DFT results

According to PBEsol ΔSCF on r2SCAN+rVV10 geometries, an F atom (bonded to Mo, and to Hf of the surface) of intact adsorbed MoF6 on amorphous HfO2 with 6.7 OH per nm² (coverage 0.84 per nm²) (remark: its lab check passed, but had no case like this; one small patch, and a learned potential made the glass; partly dissociated, with a bond stretched by over 18%; a bond of the surface opens) has a core-level F 1s binding energy (from the vacuum level of the adsorbate-free surface, calibrated to one measured line) of 689.05 eV.
At the PBEsol ΔSCF on r2SCAN+rVV10 geometries level, a surface F atom (bonded to Si of the adsorbate; 2.2 Å above the adsorbate-free surface's top heavy atom) beside reacted SiH2 (turned into FH2Si (with F from the slab, on Al)) on fluorinated α-Al2O3(0001) surface with 15.3 bridging F atoms per nm² (adsorbed at a surface density of 0.73 × 10¹⁴ per cm²) (remark: its lab check passed, but had no case like this; other products may be lower) shows a core-level F 1s binding energy (from the vacuum level of the adsorbate-free surface, calibrated to one measured line) of 691.30 eV.